Computed values

trigonal SnPb2Se2Te (#164), neutral missing Se atom, supercell size: 24 atoms by HSE06 -> calculated HOMO-LUMO gap 0.147 eV